formula, case, functional, remark, "percolation threshold energy for long-range hopping above the most stable site, charge state +1 [eV]"
H interstitial in low-density amorphous InGaZnO4 (4.75 g/cm³), "structure 7, 168 atoms per cell", HSE06, "a learned potential made the glass; the activation energy is too high, to judge by measurements", 1.69